First-principles data

* trigonal Sr<sub>2</sub>Ag<sub>2</sub>PBi (space group P3m1), (11-20) slab, 9.3 Å slab: r2SCAN ionization potential 3.9 eV
* tetragonal Mg<sub>6</sub>LaSc (space group P4/mmm), W-on-Sc substitution, substituted fraction x = 1/4: r2SCAN substitution energy E<sub>sub</sub> 3.4 eV
* monoclinic VFeMo<sub>6</sub>B<sub>8</sub> (space group Cm): PBEsol crystallographic density D<sub>x</sub> 8.147 g/cm^3, average nearest-neighbour interatomic distance 2.035 angstrom, a 8.894 angstrom, b 6.047 angstrom, c-axis length 7.259 angstrom, β (conventional cell) 126.6 deg
* RbZnP (space group P63/mmc): HSE06 a 4.113 angstrom, c-axis length 10.89 angstrom, crystallographic density D<sub>x</sub> 3.785 g/cm^3, average nearest-neighbour interatomic distance 2.787 angstrom, closest atom–atom distance 2.375 angstrom
* tetragonal Ti<sub>2</sub>CoZn (space group P4/mmm), (110) slab, 8.5 Å slab: r2SCAN net spin moment 0.2 Bohr magnetons per atom
* CdB2GeO6 (space group R-3), In substituting for B, 1 in 8: PET-OMat-S (machine-learned potential) substitution energy E<sub>sub</sub> 4.6 eV
* tetragonal NbNi<sub>2</sub>Si<sub>2</sub> (space group I4/mmm), neutral Nb antisite on the Si site, supercell of 25 atoms: r2SCAN+rVV10 mean density of states in a window of roughly ±0.4 eV centred on E<sub>F</sub> 0.493 states/eV per atom
* rhombohedral Hf<sub>2</sub>InN (space group R-3m), As-on-N substitution, substituted fraction x = 1/7: r2SCAN+SOC substitution energy E<sub>sub</sub> 3.5 eV
* cubic Rh<sub>3</sub>Pt (space group Pm-3m), Ag-on-Rh substitution, substituted fraction x = 1/24: PBEsol substitution energy E<sub>sub</sub> 0.8 eV
* tetragonal Ni<sub>4</sub>Cu (space group I4/m), (110) slab, 7.8 Å slab: PBEsol+DMFT maximum dynamically screened moment of a d shell in the paramagnetic state 0.710 μ_B, largest instantaneous d-shell magnetic moment 1.028 μ_B, mass enhancement m*/m 2.986
* Sc8C4Sb2AsP (space group Imm2): PET-OMat-S (machine-learned potential) bulk modulus B<sub>0</sub> 101 GPa
* orthorhombic Mg<sub>3</sub>Y<sub>2</sub>Co<sub>2</sub> (space group Cmmm), neutral Y vacancy, 35-site supercell, all Δμ = 0 relative to the elemental phases: PBEsol (remark: doubtful: the cells may be in different spin or electronic states, so their differences needn't come from the stated change) defect formation energy 3.6 eV
* orthorhombic Au<sub>2</sub>In (space group Cmc2<sub>1</sub>): PBEsol a 4.372 angstrom, b 9.295 angstrom, c-axis length 5.636 angstrom, crystallographic density D<sub>x</sub> 14.75 g/cm^3, average nearest-neighbour interatomic distance 2.818 angstrom, closest atom–atom distance 2.809 angstrom
* triclinic Hf<sub>5</sub>Ta<sub>2</sub>C<sub>7</sub> (space group P-1), neutral Ta antisite on the Hf site (site 2 of 3), supercell of 28 atoms: r2SCAN mean outward relaxation of the nearest neighbours around the defect -0.037 angstrom, greatest distance moved by any host atom 0.045 angstrom
* trigonal GaAlSeS (space group P3m1): r2SCAN (remark: doubtful: it includes the strain energy of another functional's geometry) formation enthalpy -0.9 eV per atom
* HfO2 (space group Pca21), F substituting for O (4-fold site), 1 in 16: LDA computed largest E<sub>g</sub> near the Fermi energy 4.133 eV, computed HOMO-LUMO gap 0.000 eV; vs experiment: undoped HfO2 (phase not stated): band gap = 5.8 eV (approximate value)
* BaRh<sub>2</sub>GeP, (100)-oriented slab, ≈8 Å thick, Rh → Co substitution at the outermost Rh sites: r2SCAN mean density of states in a window of roughly ±0.2 eV centred on E<sub>F</sub> 0.396 states/eV per atom
* Mo2VSe5Te (space group Cm): rev-vdW-DF2 volume per atom 21 Å³/atom
* cubic Sc<sub>6</sub>ZrS<sub>8</sub> (space group Fm-3m), Se-on-S substitution (6-fold site), substituted fraction x = 1/32: BLYP mean density of states in a window of roughly ±0.4 eV centred on E<sub>F</sub> 0.549 states/eV per atom
* Mg5Zn (space group R32), Ga substituting for Zn, 1 in 8: SCAN+rVV10 (remark: doubtful: it includes the strain energy of another functional's geometry) substitution energy E<sub>sub</sub> -0.2 eV
* LiSc2NbN4 (space group Fmm2), neutral Li vacancy, 32-atom cell, from the pure elements: AM05 (remark: doubtful: it includes the strain energy of another functional's geometry) defect formation energy 3.5 eV
* orthorhombic WAu<sub>2</sub> (space group Cmcm): r2SCAN a 8.469 angstrom, b 4.999 angstrom, c-axis length 4.746 angstrom, crystallographic density D<sub>x</sub> 19.10 g/cm^3, average nearest-neighbour interatomic distance 2.756 angstrom, mean W–neighbor distance (12 nearest neighbors) 2.863 angstrom
* tetragonal Rh<sub>2</sub>ZnGe (space group P4/mmm), (110) slab, 6.4 Å slab: HSEsol (remark: doubtful: it includes the strain energy of another functional's geometry) E<sub>surf</sub> 1.5 J m⁻²
* CsHg<sub>2</sub>GaSe<sub>4</sub>, (001)-oriented slab, thickness ≈ 9 Å, indices referred to the ordered cell: PBEsol electron affinity (EA) 3.9 eV